Q: What does PBEsol give for a neutral vacant Mg site (6-fold site) in Ti3Mg2O8 [P63mc] (26-atom cell)?
A: The average outward relaxation of the first-neighbor shell around the defect is 0.123 Å and the maximum displacement of a host atom from its unrelaxed position is 0.170 Å.